Formula; Space group; Theory; Remark; Result
C5H4MgN2O5; P2_1; r2SCAN+rVV10; -; "elastic stiffness C44 18.7 GPa; elastic stiffness C55 21.3 GPa; elastic stiffness C66 20.4 GPa; elastic stiffness C15 -8.1 GPa; elastic stiffness C25 -5.1 GPa; elastic stiffness C35 -4.1 GPa"
Ag2Zn2F7; P-1; DFT-r2SCAN; -; "elastic stiffness C11 56.5 GPa; elastic stiffness C12 23.0 GPa; elastic stiffness C13 9.1 GPa; elastic stiffness C22 82.5 GPa; elastic stiffness C23 30.5 GPa; elastic stiffness C33 45.2 GPa"
SnNb5Se8; C2/m; DFT-r2SCAN; -; "elastic stiffness C11 116 GPa; elastic stiffness C12 36.0 GPa; elastic stiffness C13 42.2 GPa; elastic stiffness C22 158 GPa; elastic stiffness C23 48.2 GPa; elastic stiffness C33 126 GPa"
TaW5; C2/m; DFT-r2SCAN; -; "elastic stiffness C11 503 GPa; elastic stiffness C12 192 GPa; elastic stiffness C13 204 GPa; elastic stiffness C22 517 GPa; elastic stiffness C23 193 GPa; elastic stiffness C33 502 GPa"
Tutton salt Tl2Mg(SO4)2·6H2O; -; DFT-r2SCAN; -; "elastic stiffness C11 37.7 GPa; elastic stiffness C12 21.0 GPa; elastic stiffness C13 22.9 GPa; elastic stiffness C22 46.0 GPa; elastic stiffness C23 15.5 GPa; elastic stiffness C33 44.8 GPa"
RuRh2Au; P4/mmm; DFT-r2SCAN; -; "elastic stiffness C11 449 GPa; elastic stiffness C12 128 GPa; elastic stiffness C13 178 GPa; elastic stiffness C33 331 GPa; elastic stiffness C44 108 GPa; elastic stiffness C66 96.4 GPa"
Ba2Ti6O11N2; Cm; DFT-r2SCAN; -; "elastic stiffness C11 169 GPa; elastic stiffness C12 111 GPa; elastic stiffness C13 91.4 GPa; elastic stiffness C22 317 GPa; elastic stiffness C23 96.3 GPa; elastic stiffness C33 274 GPa"
Ti3Pt2Ga; P4/mmm; DFT-r2SCAN; -; "elastic stiffness C11 336 GPa; elastic stiffness C12 58.0 GPa; elastic stiffness C13 115 GPa; elastic stiffness C33 277 GPa; elastic stiffness C44 111 GPa; elastic stiffness C66 52.0 GPa"
Ag3Cr3TiS8; Cm; DFT-r2SCAN; -; elastic stiffness C46 8.6 GPa
Mg3RhIr2Ga3; P-62m; DFT-r2SCAN; -; "elastic stiffness C11 236 GPa; elastic stiffness C12 120 GPa; elastic stiffness C13 86.3 GPa; elastic stiffness C33 172 GPa; elastic stiffness C44 55.4 GPa"
La2GaGe2; C2/m; DFT-r2SCAN; -; "elastic stiffness C44 69.4 GPa; elastic stiffness C55 32.7 GPa; elastic stiffness C66 34.0 GPa; elastic stiffness C15 -14.0 GPa; elastic stiffness C25 5.8 GPa; elastic stiffness C35 -6.3 GPa"
SrPdCuZn2; Imm2; DFT-r2SCAN; -; "elastic stiffness C44 17.0 GPa; elastic stiffness C55 14.0 GPa; elastic stiffness C66 10.8 GPa"
C8H6Br2O4; P2_1/c; r2SCAN+rVV10; -; elastic stiffness C46 -3.4 GPa
BaCuS3; P2_1; r2SCAN+rVV10; -; "elastic stiffness C44 15.4 GPa; elastic stiffness C55 16.6 GPa; elastic stiffness C66 14.4 GPa; elastic stiffness C15 0.8 GPa; elastic stiffness C25 3.2 GPa; elastic stiffness C35 -1.2 GPa"
YMgInTe3; Cmcm; r2SCAN+rVV10; elastically unstable; "elastic stiffness C11 58.7 GPa; elastic stiffness C12 20.5 GPa; elastic stiffness C13 15.6 GPa; elastic stiffness C22 35.5 GPa; elastic stiffness C23 11.2 GPa; elastic stiffness C33 60.7 GPa"
ScMoO4; Pbcn; r2SCAN+U; -; "elastic stiffness C44 85.3 GPa; elastic stiffness C55 103 GPa; elastic stiffness C66 123 GPa"